r²SCAN run on Si (Fd3̄m, #227), ordered substitutional alloy with Te occupying 1/16 of the Si sites, neutral Si₁₅Te supercell, space group F4̄3m, (111)[112̄] shear, all other stress components relaxed finished: E_strain at shear strain γ = 17.5% = 48.6 meV per atom, E_strain at shear strain γ = 21% = 67.5 meV per atom, E_strain at shear strain γ = 24.5% = 89.9 meV per atom, E_strain at shear strain γ = 28% = 115.9 meV per atom, E_strain at shear strain γ = 31.5% = 145.6 meV per atom, E_strain at shear strain γ = 35% = 178.2 meV per atom
r²SCAN run on AlN (P6₃mc, #186), WZ, hydrostatic tensile loading finished: E_strain at 12% mean linear strain = 639.0 meV per atom, E_strain at 13% mean linear strain = 730.3 meV per atom, E_strain at 13.5% mean linear strain = 776.8 meV per atom, E_strain at 13.8% mean linear strain = 799.8 meV per atom